- monoclinic zirconium dioxide, Hg_Zr, net magnetization 0 μB (q = 0), 1 μB (q = -1), metastable geometry for q = 0: HISS (remark: a lower electronic state was found; one charge is never the lowest (negative U); the carrier changes its orbital on the way; the host also self-traps holes; such barriers missed their lab check, and real ones can be far lower) E_b (Marcus), hole capture, q = -1 0.02 eV
- diamond cubic silicon (Fd-3m), nearest-neighbor Ni_i–S_Si pair, net magnetization 1 μB (q = +1), 0 μB (q = 0), metastable geometry for q = +1: HISS (remark: it has rearranged away from the named sites; such barriers missed their lab check, and real ones can be far lower) Marcus electron-capture barrier, q = +1 0.13 eV, E_b (Marcus), hole capture, q = 0 0.25 eV
- m-hafnia, Os_Hf, spin-polarized, total moment 3 μB at charge state +1 and 2 μB at charge state 0: HISS (remark: such barriers missed their lab check, and real ones can be far lower) Marcus electron-capture barrier, q = +1 1.86 eV
- β-silicon nitride, nearest-neighbor O_i–H_i pair, net magnetization 1 μB (q = 0), 0 μB (q = -1), metastable geometry for q = 0: r2SCAN (remark: one charge is never the lowest (negative U); from an extrapolated curve; such barriers missed their lab check, and real ones can be far lower) Marcus electron-capture barrier, q = 0 2.23 eV, height of the crossing point above the initial-state minimum in the configuration coordinate diagram, hole capture at q = -1 0.06 eV, E_b (Marcus), hole capture, q = -1 0.07 eV
- 4H-silicon carbide, B_i, net magnetization 0 μB (q = +3), 1 μB (q = +2), metastable geometry for q = +3: HSE06 (remark: such barriers missed their lab check, and real ones can be far lower) Marcus electron-capture barrier, q = +3 1.74 eV, height of the crossing point above the initial-state minimum in the configuration coordinate diagram, hole capture at q = +2 0.03 eV, E_b (Marcus), hole capture, q = +2 0.04 eV
- wurtzite zinc oxide (P6<sub>3</sub>mc), K atom occupying a Zn lattice site, total spin moment of 1 μB in the 0 charge state and 0 μB in the -1 charge state: DD-r2SCAN (remark: from an extrapolated curve; such barriers missed their lab check, and real ones can be far lower) Marcus electron-capture barrier, q = 0 0.71 eV, height of the crossing point above the initial-state minimum in the configuration coordinate diagram, hole capture at q = -1 0.00 eV, E_b (Marcus), hole capture, q = -1 0.00 eV
- beta-Ga2O3 (C2/m), vacancy of Ga, on the Ga site with 4 O neighbours at a mean 1.84 Å, net spin 2 μB at charge -1 and 1 μB at charge -2, in a metastable form at charge -1: DD-r2SCAN (remark: one charge is never the lowest (negative U); such barriers missed their lab check, and real ones can be far lower) Marcus electron-capture barrier, q = -1 0.59 eV
- alpha-quartz silicon dioxide, Zr_Si, spin-polarized, total moment 0 μB at charge state 0 and 1 μB at charge state -1: HISS (remark: the same atoms are lower as another defect; from an extrapolated curve; such barriers missed their lab check, and real ones can be far lower) Marcus electron-capture barrier, q = 0 0.14 eV
- diamond-cubic germanium (Fd-3m), Ag_Ge, spin-polarized, total moment 0 μB at charge state +1 and 1 μB at charge state 0: HISS (remark: the spin is unsure; a lower electronic state was found; other motions may carry the capture; such barriers missed their lab check, and real ones can be far lower) E_b (Marcus), hole capture, q = 0 0.00 eV
- zincblende SiGe, Ge_i, ordered-alloy cell, N↑ − N↓ equivalent to 0 μB with defect charge +2 and 1 μB with defect charge +1: HSE06 (remark: one charge is never the lowest (negative U); such barriers missed their lab check, and real ones can be far lower) Marcus electron-capture barrier, q = +2 0.11 eV, E_b (Marcus), hole capture, q = +1 1.52 eV
- hexagonal gallium(III) nitride, nearest-neighbor V_Ga–Mn_Ga pair, spin-polarized, total moment 2 μB at charge state -1 and 3 μB at charge state -2: r2SCAN (remark: the spin is unsure; may be a broken-symmetry spin state; other motions may carry the capture; the carrier moves to other atoms on the way, and a lower barrier may exist; such barriers missed their lab check, and real ones can be far lower) E_b (Marcus), hole capture, q = -2 0.50 eV
- bixbyite indium(III) oxide (Ia-3), S_O, spin-polarized, total moment 0 μB at charge state +6 and 1 μB at charge state +5: HSE06 (remark: it has rearranged away from the named sites; the same atoms are lower as another defect; a lower electronic state was found; one charge is never the lowest (negative U); an unsure charge correction; one vibration describes it poorly; from an extrapolated curve; such barriers missed their lab check, and real ones can be far lower) Marcus electron-capture barrier, q = +6 0.25 eV